First-principles data

formula, theory, d_min(adatom–Ru) at the lowest-energy adsorption site [angstrom], had at the global-minimum site (zero at the clean surface's outermost atom) [angstrom], atoms-in-molecules (AIM) charge at the lowest-energy site [e], "abs(μ_spin) on the adatom (Hirshfeld, lowest site) [μB]"
a single Pd adatom on Ru(0001), r²SCAN+rVV10, 2.57, 2.01, -0.16, 0.00